Simulation summary

At the r2SCAN+rVV10 level, orthorhombic CaInBi (Pnma) shows an unscreened Drude ħω_p of 2.72 eV, a minimum unscreened plasma energy over polarizations of 2.54 eV, a lowest plasmon frequency of 11.66 eV, a fraction of incident sunlight absorbed by an opaque specimen of 48 %, a luminous transmittance T_lum for a 10 nm thin film of 21 % and a width of the photon-energy range with hyperbolic dispersion of 0.00 eV. According to r²SCAN, hexagonal Mg3Ru2Ga3 (P-62m) has an unscreened Drude ħω_p of 4.16 eV, a minimum unscreened plasma energy over polarizations of 4.06 eV, a lowest plasmon frequency of 15.16 eV, a localised surface plasmon Q factor (−ε1/ε2) for 633 nm light of 0.12, a fraction of incident sunlight absorbed by an opaque specimen of 42 % and a luminous transmittance T_lum for a 10 nm thin film of 31 %. At the r²SCAN level, tetragonal Sc4SnSe3 (I4/mmm) shows an unscreened Drude ħω_p of 4.10 eV, a minimum unscreened plasma energy over polarizations of 3.99 eV, a lowest plasmon frequency of 17.45 eV, a fraction of incident sunlight absorbed by an opaque specimen of 56 %, a luminous transmittance T_lum for a 10 nm thin film of 39 % and a width of the photon-energy range with hyperbolic dispersion of 0.00 eV. According to r²SCAN, tetragonal V5CrMn4 (P4/mmm) has an unscreened Drude ħω_p of 3.89 eV, a minimum unscreened plasma energy over polarizations of 3.29 eV, a lowest plasmon frequency of 12.91 eV, a fraction of incident sunlight absorbed by an opaque specimen of 45 %, a luminous transmittance T_lum for a 10 nm thin film of 22 % and a width of the photon-energy range with hyperbolic dispersion of 0.00 eV. According to r²SCAN, tetragonal Y5IrPd4 (P4/mmm) has an unscreened Drude ħω_p of 5.71 eV, a minimum unscreened plasma energy over polarizations of 5.21 eV, a lowest plasmon frequency of 11.18 eV, a localised surface plasmon Q factor (−ε1/ε2) for 633 nm light of 0.63, a fraction of incident sunlight absorbed by an opaque specimen of 39 % and a luminous transmittance T_lum for a 10 nm thin film of 46 %. According to r²SCAN, monoclinic CaMg9Ga3 (C2/m) has an unscreened Drude ħω_p of 5.25 eV, a minimum unscreened plasma energy over polarizations of 4.59 eV, a lowest plasmon frequency of 11.76 eV, a localised surface plasmon Q factor (−ε1/ε2) for 633 nm light of 1.2, a fraction of incident sunlight absorbed by an opaque specimen of 20 % and a luminous transmittance T_lum for a 10 nm thin film of 19 %. At the r²SCAN level, cubic La12Ni6Ge (Im-3) shows an unscreened Drude ħω_p of 2.04 eV, a lowest plasmon frequency of 11.04 eV, a localised surface plasmon Q factor (−ε1/ε2) for 633 nm light of 0.25, a fraction of incident sunlight absorbed by an opaque specimen of 38 %, a luminous transmittance T_lum for a 10 nm thin film of 26 % and an absorptive part ε2 of the interband dielectric function averaged from 800 to 2500 nm of 47. At the r²SCAN level, hexagonal Zr7Ir3 (P6_3mc) shows an unscreened Drude ħω_p of 1.76 eV, a lowest plasmon frequency of 16.60 eV, a localised surface plasmon Q factor (−ε1/ε2) for 633 nm light of 0.14, a fraction of incident sunlight absorbed by an opaque specimen of 40 %, a luminous transmittance T_lum for a 10 nm thin film of 22 % and a width of the photon-energy range with hyperbolic dispersion of 0.00 eV. At the r²SCAN level, orthorhombic Ba3Ag2Ga9 (Immm) shows an unscreened Drude ħω_p of 3.25 eV, a minimum unscreened plasma energy over polarizations of 2.82 eV, a lowest plasmon frequency of 11.49 eV, a localised surface plasmon Q factor (−ε1/ε2) for 633 nm light of 0.10, a fraction of incident sunlight absorbed by an opaque specimen of 39 % and a luminous transmittance T_lum for a 10 nm thin film of 18 %. At the r²SCAN level, tetragonal Pt4Cu3Ga (I4/mmm) shows an unscreened Drude ħω_p of 5.53 eV, a minimum unscreened plasma energy over polarizations of 5.40 eV, a localised surface plasmon Q factor (−ε1/ε2) for 633 nm light of 0.17, a fraction of incident sunlight absorbed by an opaque specimen of 35 %, a luminous transmittance T_lum for a 10 nm thin film of 25 % and a width of the photon-energy range with hyperbolic dispersion of 0.00 eV. According to r²SCAN, hexagonal Ti3NiAl3Si2 (P-62m) has an unscreened Drude ħω_p of 2.84 eV, a minimum unscreened plasma energy over polarizations of 2.46 eV, a lowest plasmon frequency of 17.76 eV, a fraction of incident sunlight absorbed by an opaque specimen of 46 %, a luminous transmittance T_lum for a 10 nm thin film of 25 % and a width of the photon-energy range with hyperbolic dispersion of 0.00 eV. At the r²SCAN level, orthorhombic BaCu4Si2 (Cmmm) shows an unscreened Drude ħω_p of 5.36 eV, a minimum unscreened plasma energy over polarizations of 4.84 eV, a lowest plasmon frequency of 12.21 eV, a localised surface plasmon Q factor (−ε1/ε2) for 633 nm light of 0.14, a fraction of incident sunlight absorbed by an opaque specimen of 41 % and a luminous transmittance T_lum for a 10 nm thin film of 34 %. At the r²SCAN level, tetragonal YPt2O4 (I4_1/a) shows an unscreened Drude ħω_p of 3.61 eV, a minimum unscreened plasma energy over polarizations of 0.29 eV, a lowest plasmon frequency of 2.00 eV, an extent of the optically clear region above the plasmon energy of 0.00 eV, a fraction of incident sunlight absorbed by an opaque specimen of 60 % and a luminous transmittance T_lum for a 10 nm thin film of 86 %. According to r²SCAN, orthorhombic CaLaZn4 (Immm) has an unscreened Drude ħω_p of 3.94 eV, a minimum unscreened plasma energy over polarizations of 3.36 eV, a lowest plasmon frequency of 3.47 eV, an extent of the optically clear region above the plasmon energy of 0.00 eV, a localised surface plasmon Q factor (−ε1/ε2) for 633 nm light of 1.0 and a fraction of incident sunlight absorbed by an opaque specimen of 30 %. According to r²SCAN, monoclinic Ba3Mg2Ag4 (C2/m) has an unscreened Drude ħω_p of 3.29 eV, a minimum unscreened plasma energy over polarizations of 2.60 eV, a lowest plasmon frequency of 8.01 eV, a localised surface plasmon Q factor (−ε1/ε2) for 633 nm light of 0.98, a fraction of incident sunlight absorbed by an opaque specimen of 33 % and a luminous transmittance T_lum for a 10 nm thin film of 45 %. At the r²SCAN level, hexagonal NiRhP (P-62m) shows an unscreened Drude ħω_p of 3.02 eV, a minimum unscreened plasma energy over polarizations of 2.90 eV, a fraction of incident sunlight absorbed by an opaque specimen of 47 %, a luminous transmittance T_lum for a 10 nm thin film of 23 % and an absorptive part ε2 of the interband dielectric function averaged from 800 to 2500 nm of 27. At the r²SCAN level, rhombohedral Ti2AgC (R-3m) shows an unscreened Drude ħω_p of 3.17 eV, a minimum unscreened plasma energy over polarizations of 2.25 eV, a lowest plasmon frequency of 11.68 eV, a localised surface plasmon Q factor (−ε1/ε2) for 633 nm light of 0.21, a fraction of incident sunlight absorbed by an opaque specimen of 44 % and a luminous transmittance T_lum for a 10 nm thin film of 40 %. According to r²SCAN, tetragonal Sc3Ru2Ge (P4/mmm) has an unscreened Drude ħω_p of 4.83 eV, a minimum unscreened plasma energy over polarizations of 3.14 eV, a lowest plasmon frequency of 14.36 eV, a localised surface plasmon Q factor (−ε1/ε2) for 633 nm light of 0.18, a fraction of incident sunlight absorbed by an opaque specimen of 43 % and a luminous transmittance T_lum for a 10 nm thin film of 26 %. At the r²SCAN level, monoclinic Pd5Sb2 (C2/m) shows an unscreened Drude ħω_p of 4.63 eV, a minimum unscreened plasma energy over polarizations of 4.16 eV, a lowest plasmon frequency of 14.13 eV, a localised surface plasmon Q factor (−ε1/ε2) for 633 nm light of 0.26, a fraction of incident sunlight absorbed by an opaque specimen of 38 % and a luminous transmittance T_lum for a 10 nm thin film of 31 %. At the r²SCAN level, Sc3NiCu2 (Cmmm) shows an unscreened Drude ħω_p of 4.89 eV, a minimum unscreened plasma energy over polarizations of 4.08 eV, a lowest plasmon frequency of 13.30 eV, a localised surface plasmon Q factor (−ε1/ε2) for 633 nm light of 0.29, a fraction of incident sunlight absorbed by an opaque specimen of 39 % and a luminous transmittance T_lum for a 10 nm thin film of 51 %. According to r²SCAN, orthorhombic CaMg2Ir (Pnma) has an unscreened Drude ħω_p of 3.33 eV, a minimum unscreened plasma energy over polarizations of 3.03 eV, a lowest plasmon frequency of 7.82 eV, a localised surface plasmon Q factor (−ε1/ε2) for 633 nm light of 0.31, a fraction of incident sunlight absorbed by an opaque specimen of 40 % and a luminous transmittance T_lum for a 10 nm thin film of 30 %. At the r2SCAN+rVV10 level, orthorhombic BaSn2Bi (Cmcm) shows an unscreened Drude ħω_p of 4.39 eV, a minimum unscreened plasma energy over polarizations of 3.01 eV, a lowest plasmon frequency of 11.41 eV, a localised surface plasmon Q factor (−ε1/ε2) for 633 nm light of 0.59, a fraction of incident sunlight absorbed by an opaque specimen of 33 % and a luminous transmittance T_lum for a 10 nm thin film of 26 %. At the r²SCAN level, LaAg4Sn (F-43m) shows an unscreened Drude ħω_p of 4.10 eV, a lowest plasmon frequency of 9.67 eV, a localised surface plasmon Q factor (−ε1/ε2) for 633 nm light of 0.41, a fraction of incident sunlight absorbed by an opaque specimen of 36 %, a luminous transmittance T_lum for a 10 nm thin film of 17 % and an absorptive part ε2 of the interband dielectric function averaged from 800 to 2500 nm of 28. At the r²SCAN level, Pt2GaSi2 (P63/mmc) shows an unscreened Drude ħω_p of 6.39 eV, a minimum unscreened plasma energy over polarizations of 4.43 eV, a lowest plasmon frequency of 18.58 eV, a localised surface plasmon Q factor (−ε1/ε2) for 633 nm light of 0.20, a fraction of incident sunlight absorbed by an opaque specimen of 39 % and a luminous transmittance T_lum for a 10 nm thin film of 40 %.